Computed values

Task: estimate the GFN1-xTB (tight binding) result for orthorhombic Ga$_{4}$NP$_{3}$ (No. 38).
Answer: atomic volume 20.3 Å3/atom

Q: What does rev-vdW-DF2 give for rhombohedral Ra$_{2}$AsI (No. 166) (remark: doubtful)?
A: The directionally averaged hole effective mass (harmonic mean) is 1.176 mₑ.

Task: estimate the GGA-PBEsol result for monoclinic InPS (No. 11) (in the unit cell of InAsS).
Answer: average distance from each atom to its closest neighbor 2.524 Å and mean P-site bond distance (CN = 3) 2.452 Å

Q: What does DFT-LDA give for tetragonal PtNi$_{5}$ (No. 123) (in the unit cell of CoNi$_{5}$)?
A: The magnetic moment per atom is 0.53 Bohr magnetons per atom.

Q: What does MACE-MPA-0 (machine-learned potential) give for rhombohedral Sc$_{2}$B$_{2}$AlN$_{5}$ (No. 160) (remark: without LO-TO splitting)?
A: The highest Γ-point phonon frequency is 735 cm⁻¹.

Task: estimate the AM05 result for tetragonal WNb$_{2}$Si$_{2}$ (No. 127).
Answer: atomic volume 15.0 Å3/atom

Experiment gives Y2O3 (C) a formation enthalpy of -1905.3 kJ/mol, or -3.9494 eV/atom (298 K).
Q: What does HSE give for A-type yttrium oxide (No. 164)?
A: The E$_{f}$ is -3.67 eV/atom.

Q: What does HSE12s give for monoclinic HgSbP (No. 8) (uniaxially strained by +1.6% along [010])?
A: The computed band gap is 0.00 eV.

Task: estimate the r²SCAN result for pyrite-type silica.
Answer: frequency of the lowest Γ-point optical mode (negative values denote imaginary frequencies) 344.8 cm⁻¹

Q: What does GGA-PBEsol give for trigonal Fe$_{2}$Ga$_{3}$ (No. 164)?
A: The E$_{f}$ is -0.17 eV/atom.

Task: estimate the r2SCAN+D4 result for LiSrCuF6 (P312) (remark: doubtful).
Answer: directionally averaged hole effective mass (harmonic mean) 5.174 mₑ

Task: estimate the r²SCAN result for tetragonal Ni$_{2}$AuCu$_{3}$ (No. 123).
Answer: E$_{f}$ 0.07 eV/atom

Task: estimate the PBEsol+D3(BJ) result for orthorhombic CsKLi$_{4}$AsP (No. 25).
Answer: modulus of rigidity (Hill average) 14.68 GPa, E$_{Hill}$ 36.92 GPa, Poisson's ratio (Hill) 0.257, longitudinal acoustic velocity (polycrystalline average) 3.978 km s⁻¹ and transverse sound velocity v$_{t}$ of the polycrystalline aggregate 2.274 km s⁻¹

As measured, unstrained CdS (sphalerite, F-43m) has a band gap of 2.42 eV (298 K).
Q: What does GGA-PBEsol give for hawleyite (cadmium sulfide) (sheared by +2.25% between the [001] and [110] axes)?
A: The computed E$_{g}$^dir is 0.967 eV.

Q: What does r²SCAN give for orthorhombic KNaCuAs (No. 40)?
A: The directionally averaged hole effective mass (harmonic mean) is 0.957 mₑ, the highest Gamma-point phonon wavenumber of the calculated cell is 287.1 cm⁻¹ and the ΔE$_{mix}$ vs. Cmcm Na$_{2}$CuAs and Cmcm K$_{2}$CuAs is 35.58 meV atom⁻¹.

Q: What does MACE-MPA-0+D3(BJ) (machine-learned potential) give for InGa5As6 (P3m1)?
A: The E$_{f}$ is -0.28 eV/atom.